HSE06 gives a neutral B interstitial in Y6BiSe5 (space group C2/m) (36-atom cell) a DOS near EF (about ±0.4 eV) of 0.352 states/eV per atom.
PBEsol gives a (1 1 0)-oriented surface of Heusler HfNi2Al (space group Fm-3m) (thickness t = 8.5 Å) a work function of 4.10 eV.
r2SCAN predicts that monoclinic Cs4Sb2O5 (space group Cm) has a hole effective mass mh* harmonically averaged over directions of 1.981 m₀.
r2SCAN gives a (0 0 1)-oriented surface of monoclinic Au3Ag4 (space group C2/m) (thickness t = 12.5 Å) (remark: doubtful) a DOS near EF (about ±0.2 eV) of 0.242 states/eV per atom.
HISS gives a (1 0 0)-oriented surface of orthorhombic Na3H2I (space group Immm) (thickness t = 8.6 Å) an electron affinity of 1.00 eV.
r2SCAN predicts that a neutral Pt vacancy in cubic Laves phase PuPt2 (24-atom supercell, Pt-rich conditions) (remark: doubtful: it includes the strain energy of another functional's geometry) has a defect formation enthalpy ΔHf of 1.28 eV.
r2SCAN gives Mo substituting for Ge in Heusler FeCo2Ge (space group Fm-3m) (1 out of 8) a DOS near EF (about ±0.4 eV) of 0.386 states/eV per atom, a spin polarisation in the vicinity of the Fermi level of 18.41 %, a total spin magnetic moment of the cell of 49.87 Bohr magnetons and a maximum local spin moment of 3.178 Bohr magnetons.
r2SCAN gives Bi substituting for Zr in a sheet of ZrNbSe4 (1 out of 6) a work function of 5.35 eV.
r2SCAN predicts that the (110) surface of ScTiCo2 (space group P4/mmm) (4.2 Å film) (remark: doubtful) has a mean nearest-neighbour distance of 2.409 Å, a distance between the top and bottom atomic planes of the slab of 2.484 Å and a shortest interatomic distance d_min of 2.338 Å.
vdW-DF-cx gives tetragonal HfZrNb2Si2 (space group I4mm) a DOS near EF (about ±0.4 eV) of 0.497 states/eV per atom.
PBEsol+DMFT gives a neutral vanadium vacancy in hexagonal Ta2VN3 (space group P-6m2) (24-atom supercell) a largest lasting magnetic moment of any d shell in the paramagnetic regime of 0.431 Bohr magnetons and a maximum instantaneous local moment of a d shell of 1.712 Bohr magnetons.
GFN1-xTB (tight binding) predicts that a neutral Sn vacancy (next to 2 Ge and 2 Si) in monoclinic ordered Sn0.125Ge0.75Si0.125 (space group Cm) (32-atom supercell) has a DOS near EF (about ±0.4 eV) of 0.250 states/eV per atom.